Calculations on the Al_Si–F_O complex in sinoite (disilicon dinitride oxide) (charge -1, spin 1/2, about C1 symmetry, nucleus: N with 3 Si at 1.72 to 1.75 Å, 1.75 Å from the atom with the most spin) with hybrid DFT (HSE06) (remark: this charge is never the stable one) yield a ¹⁴N isotropic hyperfine coupling constant of 8.53 MHz, a ¹⁴N anisotropic hyperfine constant b (A∥ = a + 2b) of 1.10 MHz, a ¹⁴N nuclear quadrupole coupling constant of -2.40 MHz, an asymmetry parameter η of 0.18, a ∫(ρ↑ − ρ↓) dV over the atom's Voronoi cell of 0.022 electrons and a s contribution to the site's PAW-sphere spin magnetisation of 0.003 electrons.

Calculations on the gas-phase insertion MoCp2Cl2 + SiH2 → Mo(SiH2Cl)Cp2Cl with r2SCAN-D4//ωB97X-D3(BJ) (remark: the same calculation in ωB97M-V missed its lab check on activation energies; spin-contaminated) yield an enthalpy of activation at 298 K (singlet pathway, from separated reactants) of -61.4 kJ/mol.

With hybrid DFT (HSE06), we obtain for Hf on Al's site next to Zr on Al's site in wurtzite AlN (P63mc) (charge -1, spin 1/2, about Cs symmetry, nucleus: Al with 4 N at 1.88 to 1.90 Å, 5.41 Å from the atom with the most spin, mean of 2 alike) an aluminum-27 nuclear quadrupole coupling eQV_zz/h of 1.81 MHz, an asymmetry parameter η of 0.27, a ∫(ρ↑ − ρ↓) dV over the atom's Voronoi cell of 0.002 electrons, a s contribution to the site's PAW-sphere spin magnetisation of 0.001 electrons and a p contribution to the site's PAW-sphere spin magnetisation of 0.001 electrons.

Calculations on one He atom in silicon-rich hydrogenated amorphous silicon nitride (SiN:H) with 13% H (modelled as Si52N56H16) (at one cell's bottleneck, in a ring of 6 Si and 4 N atoms, centred 1.85 Å from the nearest atom of the undisturbed glass, closest contact He to N 2.12 Å) with PBE0-D3(BJ) on r2SCAN+rVV10 geometries (remark: not checked against measurements; the glass is a bond-switching model) yield an energy barrier for permeation from the gas phase to the highest saddle point on the most favourable path through the glass of 1.14 eV and a diffusion activation energy ED (maximum along the most favourable pathway through the glass, measured from the most stable site) of 1.17 eV.

With DFT (r2SCAN), we obtain for a Cr_Si center in orthorhombic iridium monosilicide (IrSi) (Pnma, orthorhombic) (rich limits set by the pure elements or spontaneous vacancies, ignoring other compounds) (remark: not checked against measurements) a solution energy of Cr under Ir-rich conditions, relative to bulk Cr of 0.94 eV and a solution energy of Cr under Si-rich conditions, relative to bulk Cr of 2.41 eV.

With r2SCAN-D4//ωB97X-D3(BJ), we obtain for the gas-phase dissociative electron attachment e⁻ + Co(NH2)(cod) → Co(cod)⁻ + NH2 (cod: 1,5-cyclooctadiene) (remark: not checked against measurements; a ground state's spin is unsure) a minimum energy thermochemically required for the reaction at 0 K of 2.87 eV.

Calculations on the N_O–Y_Zr complex in monoclinic zirconia (charge +4, at a 3-fold site of O, C1 symmetry, local vibrational mode: the 2nd highest of 3, mainly a stretch of O-N) with DFT (r2SCAN) (remark: its lab check passed, but had no case like this; the structure may be metastable in r2SCAN) yield a Δω_harm (¹⁴N → ¹⁵N at the defect N) of -25.4 cm-1 and a Δω_harm (¹⁶O → ¹⁸O at an O site 1.27 Å from the defect N) of -23.7 cm-1.

Calculations on the reaction Al(CH3)2* → AlCH3* + CH3* (decomposition of an adsorbed fragment; the group's CH3 moves to a surface Ga atom that is two bonds from its site, and its Al atom bonds to a surface As atom that is bonded to its site) at a threefold atom at the trench's edge and the dimer atom that it bears (Ga-CH3 and As-Al(CH3)2) on otherwise bare β2(2×4)-reconstructed GaAs(001) surface (2.55 nm² cell) with transition-state theory on ωB97M-V//r2SCAN+rVV10 (remark: r2SCAN+rVV10 missed its lab check on barriers; the surface rearranged as it relaxed) yield a base-10 logarithm of the barrier-crossing rate constant in s⁻¹ at 400 °C of 4.0, a base-10 logarithm of the barrier-crossing rate constant in s⁻¹ at 550 °C of 5.5 and a base-10 logarithm of the barrier-crossing rate constant in s⁻¹ at 700 °C of 6.6.